DFT results

r²SCAN+rVV10 run on BaSe3 in P21212 finished: electron density of states mass = 0.43 m_e, effective density of conduction states at 300 K = 7e+18 per cm³, distance to the next conduction band = 0.35 eV, hole mass = 0.92 m_e, hole density of states mass = 3.0 m_e, effective density of valence states at 300 K = 1.3e+20 per cm³
r²SCAN+U run on AgMnV2O7 in C2 finished: electron density of states mass = 3.9 m_e, effective density of conduction states at 300 K = 1.9e+20 per cm³, distance to the next conduction band of its spin = 1.35 eV, distance to the conduction bottom of the other spin = 1.12 eV, hole mass = 2.8 m_e, hole density of states mass = 2.6 m_e
r2SCAN run on La1 O9 Pu2 Rb3 in P3m1, trigonal finished: electron density of states mass = 22 m_e, effective density of conduction states at 300 K = 2.5e+21 per cm³, distance to the next conduction band of its spin = 0.00 eV, distance to the conduction bottom of the other spin = 0.02 eV, hole mass = 18 m_e, hole density of states mass = 11 m_e
r²SCAN+rVV10 run on Br2 Gd2 Pb1 in P-3m1, trigonal finished: electron density of states mass = 1.1 m_e, effective density of conduction states at 300 K = 3e+19 per cm³, distance to the next conduction band of its spin = 0.75 eV, hole mass = 0.93 m_e, hole density of states mass = 2.2 m_e, effective density of valence states at 300 K = 8.1e+19 per cm³
r²SCAN+U+rVV10 run on I6 In1 Ti2 in C2, monoclinic finished: electron density of states mass = 5.7 m_e, effective density of conduction states at 300 K = 3.4e+20 per cm³, distance to the next conduction band of its spin = 0.03 eV, distance to the conduction bottom of the other spin = 0.77 eV, hole mass = 7.5 m_e, hole density of states mass = 8.0 m_e
r2SCAN run on Bi2 Cu1 K1 S4 in Cmc21, orthorhombic finished: electron density of states mass = 0.60 m_e, effective density of conduction states at 300 K = 1.2e+19 per cm³, distance to the next conduction band = 0.00 eV, hole mass = 1.3 m_e, hole density of states mass = 4.6 m_e, effective density of valence states at 300 K = 2.5e+20 per cm³
r²SCAN+rVV10 run on Cl3 K1 Ra1 in R-3, rhombohedral finished: electron density of states mass = 0.47 m_e, effective density of conduction states at 300 K = 8.2e+18 per cm³, distance to the next conduction band = 1.38 eV, hole mass = 12 m_e, hole density of states mass = 21 m_e, effective density of valence states at 300 K = 2.5e+21 per cm³
r2SCAN run on NaLaRhH5 in P4/nmm finished: electron density of states mass = 2.9 m_e, effective density of conduction states at 300 K = 1.3e+20 per cm³, distance to the next conduction band = 0.00 eV, hole mass = 1.1 m_e, hole density of states mass = 1.7 m_e, effective density of valence states at 300 K = 5.6e+19 per cm³